[r2SCAN+rVV10] In2AsP(0 0 1) surface [I-42d, no. 122], half a plane of In termination above AsP, from the bulk band edges: ionization potential = 4.85 eV
[HSE06] AgMg2InSe4 [Cm], (110) surface, ending in Se over Mg, from the bulk band edges: ionization potential = 5.41 eV
[HSE06] RbTmS2(0001) surface [R-3m, no. 166], half a plane of Rb termination above S, from the bulk band edges (remark: The ionisation energy lies outside the usual range, so it may be wrong; 4f levels left out): ionization potential = 2.02 eV
[HSE06] Ba2Cu(OH)6 [P21/c], (001) surface, ending in half a plane of H over O, from the bulk band edges: ionization potential = 5.24 eV